Computed values

1. Zr6PtPd [I4/mmm], (100) slab, 9.3 Å thick layer: MACE-MPA-0 (machine-learned potential) surface energy 1.45 J m⁻²
2. Hf2TaNbGe2 [Immm], (001) slab, 22.0 Å thick layer: PBEsol surface energy 2.00 J m⁻²
3. Mg3VRh4 [P4/mmm], (110) slab, 4.3 Å thick layer: r²SCAN surface energy 1.71 J m⁻²
4. Ru4Ni [Immm], (010) slab, 3.7 Å thick layer: LDA (remark: doubtful: it includes the strain energy of another functional's geometry) surface energy 3.54 J m⁻²
5. Th2NSbO [I-4m2], (100) surface, 10.0 Å film: HSE06 (remark: doubtful: it includes the strain energy of another functional's geometry) surface energy 1.48 J m⁻²
6. WRuNi2 [I4/mmm], (100) slab, 7.3 Å thick layer: WC (remark: doubtful: it includes the strain energy of another functional's geometry) surface energy 3.17 J m⁻²
7. CdZn4S5 [Imm2], (010) surface, 9.6 Å film: PBEsol surface energy 0.51 J m⁻²
8. Sc2RuNi [Fm-3m], (110) slab, 8.9 Å thick layer: r2SCAN+rVV10 surface energy 2.10 J m⁻²
9. Th2Ge [I4/mcm], (101) slab, 11.6 Å thick layer: HSE06 (remark: doubtful: it includes the strain energy of another functional's geometry) surface energy 1.43 J m⁻²
10. Fe2Si [P-62m], (10-10) slab, 16.7 Å thick layer: PET-OMat-S (machine-learned potential) surface energy 2.18 J m⁻²
11. TiTa2Nb6 [C2/m], (001) slab, 15.1 Å thick layer: HSE06 (remark: doubtful: it includes the strain energy of another functional's geometry) surface energy 2.72 J m⁻²
12. CoSn2 [I4/mcm], (100) slab, 9.4 Å thick layer: HSE06 (remark: doubtful: it includes the strain energy of another functional's geometry) surface energy 0.93 J m⁻²